First-principles data

Formula	System	Functional	Remark	Energy relative to F on the surface [eV]
atomic fluorine incorporated interstitially just below the Sc-terminated (010) facet of ScSi	axes c < a < b, the most weakly bound atom of an adsorbed layer of 10.3 F atoms/nm² (6 per cell), with the others left on the surface, most stable site up to 2.15 Å deep	r²SCAN+rVV10 on rescaled rev-vdW-DF2 geometries	the same calculation in rev-vdW-DF2 missed its lab check on pure metals; metastable, as a structure with another adatom moved lies lower	1.28